DFT results

Compound  Case  Method  Remark  Lower limit of the log10 uptake rate ratio (bare Ge/SiO2) at 500 °C  Lower limit of the log10 uptake rate ratio (bare Ge/SiO2) at 600 °C  Upper bound on log10 of the ratio of the uptake rate on bare Ge to that on SiO2 at 500 °C  Upper bound on log10 of the ratio of the uptake rate on bare Ge to that on SiO2 at 600 °C
bare Ge(100), with buckled dimers (p(2×2)) versus amorphous SiO2 with 4.1 OH per nm²  initial uptake of Ge2H6 with no inhibitor, precursor at 10 Pa  transition-state theory on rev-vdW-DF2//r2SCAN+rVV10 (no better than guessing on published processes)  this method missed its lab check on sticking probabilities; first steps on ideal surfaces, not a film's selectivity; one patch of a glass that a learned potential made; the limits are for a further step that takes 1 s or no time; the slab has a lower form; this approach missed its lab check on selectivity; uptake on bare Ge is rough  6.3  4.4  7.4  6.6